## TaSi2 (space group P6222), Ir migration by the vacancy mechanism, on Ta's site, paired with a vacancy of Ta
RPBE on r2SCAN geometries results
remark: not checked against measurements; an upper bound; a lower path may be missing; activation energies built on it missed their lab check
migration barrier (in all three dimensions): 5.55 eV
top of the highest hop in which the guest moves (above the lowest guest-vacancy pair): 4.00 eV

## wurtzite ZnO, vacancy-mediated Sc diffusion on the Zn sublattice, path: the lowest for long-range travel within one plane, charge -1
hybrid DFT (HSE06) results
remark: not checked against measurements
migration barrier: 1.24 eV

## diffusion of the pair of substitutional Cl and a vacancy on N sites in bulk WC-type TaN
DFT (PBEsol) results
remark: not checked against measurements; not relaxed in its magnetic state
migration barrier: 3.74 eV

## orthorhombic ZrSi2 (space group Cmcm), vacancy-mediated migration of Hf, substitutional on the Zr site, bound to V_Zr, lattice parameters c < a < b
RPBE on r2SCAN geometries results
remark: not checked against measurements; activation energies built on it missed their lab check
migration barrier (within the (010) plane): 5.04 eV
upper bound on the migration barrier (in all three dimensions): 5.59 eV
top of the highest hop in which the guest moves (above the lowest guest-vacancy pair): 4.90 eV

## hexagonal WC (space group P-6m2), vacancy-mediated migration of Fe, replacing tungsten, with a tungsten-site vacancy as its partner
optB86b-vdW on r2SCAN geometries results
remark: not checked against measurements; activation energies built on it missed their lab check
migration barrier (within the (001) plane): 3.55 eV
upper bound on the migration barrier (in all three dimensions): 3.99 eV
top of the highest hop in which the guest moves (above the lowest guest-vacancy pair): 2.57 eV

## hexagonal Ti3SiC2 (space group P6_3/mmc), Ta_i diffusion
optB86b-vdW on r2SCAN geometries results
remark: not checked against measurements
migration barrier (within the (001) plane): 0.65 eV
solution energy at the highest saddle (against bulk Ta): 3.23 eV
energy of the true interstitial above the lowest form, where it takes a host atom's site: 0.40 eV
migration barrier as a true interstitial, never resting on a host atom's site: 0.92 eV

## hexagonal MoC (space group P-6m2), vacancy-mediated migration of La, replacing molybdenum, with a molybdenum-site vacancy as its partner
DFT (r2SCAN) results
remark: not checked against measurements; activation energies built on it missed their lab check
migration barrier (in all three dimensions): 4.42 eV
top of the highest hop in which the guest moves (above the lowest guest-vacancy pair): 0.69 eV

## cubic NiSi2 (space group Fm-3m), vacancy-mediated migration of Rh, replacing silicon, with a silicon-site vacancy as its partner
RPBE on r2SCAN geometries results
remark: not checked against measurements; a lower, disordered structure isn't counted; an upper bound; activation energies built on it missed their lab check
migration barrier (in all three dimensions): 1.26 eV
top of the highest hop in which the guest moves (above the lowest guest-vacancy pair): 0.28 eV

## cubic RhAl (space group Pm-3m), vacancy-mediated migration of Zn, replacing aluminum, with an aluminum-site vacancy as its partner
RPBE on r2SCAN geometries results
remark: not checked against measurements; activation energies built on it missed their lab check
migration barrier (in all three dimensions): 1.91 eV
top of the highest hop in which the guest moves (above the lowest guest-vacancy pair): 1.71 eV

## cubic RuSi (space group Pm-3m), vacancy-mediated migration of Y, replacing ruthenium, with a ruthenium-site vacancy as its partner
DFT (r2SCAN) results
remark: not checked against measurements; an upper bound; activation energies built on it missed their lab check
migration barrier (in all three dimensions): 3.27 eV
top of the highest hop in which the guest moves (above the lowest guest-vacancy pair): 2.02 eV

## diffusion of the pair of substitutional C and a vacancy on Si sites along the (112)[1-10] symmetric tilt grain boundary in C11b WSi2
DFT (PBEsol) results
remark: not checked against measurements
migration barrier (along [1-10]): 3.81 eV
migration barrier (along [11-1]): 2.71 eV
migration barrier in the easiest direction minus the bulk's: 0.79 eV
migration barrier in the easiest direction minus the bulk's, plus the segregation energy: -2.90 eV

## diffusion of the interstitial O along the (114)[1-10] symmetric tilt grain boundary in C11b MoSi2
RPBE results
remark: not checked against measurements
migration barrier (along [1-10]): 1.58 eV
migration barrier (along [22-1]): 1.86 eV
migration barrier in the easiest direction minus the bulk's: 0.77 eV
migration barrier in the easiest direction minus the bulk's, plus the segregation energy: -1.74 eV

## trigonal W2C (space group P-31m), Mn_i diffusion
optB86b-vdW on r2SCAN geometries results
remark: not checked against measurements; a lower path may be missing
migration barrier (within the (001) plane): 1.04 eV
upper bound on the migration barrier (in all three dimensions): 1.19 eV
solution energy at the highest saddle (against bulk Mn): 4.65 eV

## diffusion of the pair of substitutional Ru and a vacancy on Cu sites along the (211) twin boundary in θ-CuAl2
DFT (r2SCAN) results
remark: not checked against measurements; a path might leave an antisite behind; may depend on the cell's width; a lower path may exist
migration barrier (along [01-1]): 1.85 eV
migration barrier (in the plane, perpendicular to [01-1]): 1.85 eV
migration barrier in the easiest direction minus the bulk's: -0.03 eV
migration barrier in the easiest direction minus the bulk's, plus the segregation energy: -0.76 eV

## θ-Al2O3, Ni_i diffusion, path: the lowest for long-range travel along one line, charge +2
DFT (r2SCAN) results
remark: not checked against measurements
migration barrier: 0.59 eV

## cubic IrAl (space group Pm-3m), vacancy-mediated migration of Ag, replacing iridium, with an iridium-site vacancy as its partner
DFT (r2SCAN) results
remark: not checked against measurements; the ideal crystal is unstable in this method; an upper bound; activation energies built on it missed their lab check
migration barrier (in all three dimensions): 4.80 eV
top of the highest hop in which the guest moves (above the lowest guest-vacancy pair): 2.75 eV

## anatase TiO2 (space group I4_1/amd), La_i diffusion, path: the lowest for long-range travel within one plane, charge +3
DFT (PBEsol) results
remark: not checked against measurements
migration barrier: 1.25 eV

## diffusion of the pair of substitutional Sb and a vacancy on Si sites along the (110) twin boundary in MnP-type NiSi
DFT (PBEsol) results
remark: not checked against measurements
migration barrier (along [001]): 2.26 eV
migration barrier (along [1-10]): 2.26 eV
migration barrier in the easiest direction minus the bulk's: 0.68 eV
migration barrier in the easiest direction minus the bulk's, plus the segregation energy: -0.26 eV

## tetragonal Ru2Al3 (space group I4/mmm), vacancy-mediated migration of Co, replacing ruthenium, with a ruthenium-site vacancy as its partner
PBEsol on r2SCAN geometries results
remark: not checked against measurements; an upper bound; activation energies built on it missed their lab check
migration barrier (within the (001) plane): 3.20 eV
upper bound on the migration barrier (in all three dimensions): 5.96 eV
top of the highest hop in which the guest moves (above the lowest guest-vacancy pair): 2.89 eV

## orthorhombic TiSi2 (space group Cmcm), vacancy-mediated migration of Y, on the Ti site, paired with a V_Ti, axes a < c < b
DFT (r2SCAN) results
remark: not checked against measurements; an upper bound; activation energies built on it missed their lab check
migration barrier (within the (010) plane): 5.64 eV
upper bound on the migration barrier (in all three dimensions): 6.54 eV
top of the highest hop in which the guest moves (above the lowest guest-vacancy pair): 4.87 eV

## diffusion of the pair of substitutional Cu and a vacancy on Ti sites along the Σ3 (112)[1-10] symmetric tilt grain boundary in rock-salt TiN
DFT (r2SCAN) results
remark: not checked against measurements
migration barrier (along [1-10]): 2.96 eV
migration barrier (along [11-1]): 4.08 eV
migration barrier in the easiest direction minus the bulk's: 0.05 eV
migration barrier in the easiest direction minus the bulk's, plus the segregation energy: -1.69 eV

## trigonal Ni2Al3 (space group P-3m1), vacancy-mediated migration of Be, replacing nickel, with a nickel-site vacancy as its partner
DFT (r2SCAN) results
remark: not checked against measurements; the whole cell distorts, so it may depend on the cell's size; an upper bound; activation energies built on it missed their lab check
migration barrier (within the (001) plane): 2.72 eV
upper bound on the migration barrier (in all three dimensions): 2.82 eV
top of the highest hop in which the guest moves (above the lowest guest-vacancy pair): 2.33 eV

## diffusion of the Ni self-interstitial along the coincidence interface of Pnma NiSi(010) with Ta-terminated WC-type TaN(0001), 5:19 coincidence cell, rotation angle 7.4°, TaN strained by 3.5% and -3%
RPBE results
remark: the same calculation in r2SCAN missed its lab check; an idealized interface; the defect's lowest form includes an antisite, and might come apart; a path might leave an antisite behind
migration barrier (along [100]): 1.70 eV
migration barrier (along [00-1]): 1.70 eV
migration barrier in the easiest direction minus the bulk's: -0.17 eV
migration barrier in the easiest direction minus the bulk's, plus the segregation energy: -1.39 eV

## Au (space group Fm-3m), Sn migration by the vacancy mechanism, path: the lowest for long-range travel, on Au's site, paired with a vacancy of Au
DFT (r2SCAN) results
migration barrier: 0.52 eV

## ZrB2 (space group P6/mmm), In migration by the interstitial mechanism
DFT (r2SCAN) results
remark: not checked against measurements; a lower path may be missing
migration barrier (within the (001) plane): 4.02 eV

## orthorhombic IrSi (space group Pnma), vacancy-mediated migration of Cu, substitutional on the Si site, paired with a Si vacancy, b < a < c setting
DFT (r2SCAN) results
remark: not checked against measurements; activation energies built on it missed their lab check
migration barrier (along [010]): 0.72 eV
upper bound on the migration barrier (in all three dimensions): 1.63 eV
top of the highest hop in which the guest moves (above the lowest guest-vacancy pair): 0.40 eV

## cubic ScAl (space group Pm-3m), vacancy-mediated migration of Sn, replacing aluminum, with an aluminum-site vacancy as its partner
RPBE on r2SCAN geometries results
remark: not checked against measurements; the whole cell distorts, so it may depend on the cell's size; an upper bound; activation energies built on it missed their lab check
migration barrier (in all three dimensions): 2.37 eV
top of the highest hop in which the guest moves (above the lowest guest-vacancy pair): 2.14 eV

## tetragonal Ta4N5 (space group I4/m), Mo_i diffusion
PBEsol on r2SCAN geometries results
remark: not checked against measurements
migration barrier (in all three dimensions): 5.34 eV
solution energy at the highest saddle (against bulk Mo): 7.01 eV

## Ti2AlC (space group P63/mmc), Rh migration by the vacancy mechanism, on Al's site, paired with a vacancy of Al
DFT (r2SCAN) results
remark: not checked against measurements; activation energies built on it missed their lab check
migration barrier (within the (001) plane): 0.92 eV
top of the highest hop in which the guest moves (above the lowest guest-vacancy pair): 0.36 eV

## Ta2AlC (space group P63/mmc), Au migration by the interstitial mechanism
DFT (r2SCAN) results
remark: not checked against measurements
migration barrier (within the (001) plane): 0.42 eV
upper bound on the migration barrier (in all three dimensions): 11.66 eV
solution energy at the highest saddle (against bulk Au): 1.75 eV

## Ti2CN (space group I41/amd), Sb migration by the vacancy mechanism, an ordered alloy, on Ti's site, paired with a vacancy of Ti
DFT (r2SCAN) results
remark: not checked against measurements; activation energies built on it missed their lab check
migration barrier (in all three dimensions): 4.46 eV
top of the highest hop in which the guest moves (above the lowest guest-vacancy pair): 2.76 eV

## diffusion of the pair of substitutional P and a vacancy on Co sites in bulk fluorite CoSi2
DFT (r2SCAN) results
remark: not checked against measurements; a path might leave an antisite behind
migration barrier: 2.28 eV